DFT results

We ran r2SCAN+rVV10 on Na<sub>3</sub>Mn<sub>3</sub>BiP<sub>2</sub> in C2/m and found that its net magnetic moment μ is 0.0 Bohr magnetons per atom.
When LiMn<sub>2</sub>FeO<sub>4</sub> in I-4 is calculated with r2SCAN meta-GGA, the largest atomic magnetic moment is 3.83 μB, the μ<sub>0M</sub> is 0.62 T and the energetic preference for ferromagnetism over the lowest-lying alternative ordering is -363 meV per magnetic atom.
When Tl<sub>3</sub>ZrF<sub>7</sub> in Fmm2 is calculated with PBE0, the ΔH<sub>f</sub> is -2.8 eV per atom.
We ran DFT (PBE) on Sr<sub>2</sub>MnO<sub>3</sub>Cl in P4/nmm and found that its net magnetic moment μ is 0.6 Bohr magnetons per atom.
When Cr<sub>2</sub>VO<sub>3</sub>(OH)<sub>3</sub> in Cm is calculated with r2SCAN+U+rVV10, the calculated min. direct gap is 1.72 eV.
We ran r2SCAN+U on CrWO<sub>3</sub>F in C2 and found that its net magnetic moment μ is 0.0 Bohr magnetons per atom.
We ran r2SCAN meta-GGA on LaNi<sub>2</sub>B<sub>2</sub> in C2/c and found that its average volume per atom is 13 Å3/atom.
We ran HSE06 hybrid DFT on Si in P42/mnm and found that its calculated band gap is 1.9 eV. Experimentally, Si (cubic, Fd-3m) has a band gap of 1.11 eV.
When RaPt in P63/mmc is calculated with HSE06 hybrid DFT, the calculated band gap is 0.0 eV.
We ran r2SCAN meta-GGA on rock-salt BaO in Fm-3m and found that its density is 5.98 g/cm³ and its cohesive energy is 5.20 eV per atom. In experiments on it, the density is 6.09 g/cm³ (halite, calculated from molar volume) and the cohesive energy is 5.09 eV per atom.
When BOF in I-4 is calculated with r2SCAN0, the calculated min. direct gap is 9.92 eV, the density is 1.73 g/cm³ and the signed distance to the hull of all other phases (positive above) is 9 meV/atom.
We ran r2SCAN+U+rVV10 on MnF<sub>3</sub> in C2/c and found that its largest atomic magnetic moment is 3.30 μB, its μ<sub>0M</sub> is 0.97 T and its energetic preference for ferromagnetism over the lowest-lying alternative ordering is 7 meV per magnetic atom. As measured, it has an ordered moment of 4 μB (monoclinic, for Mn, neutron diffraction).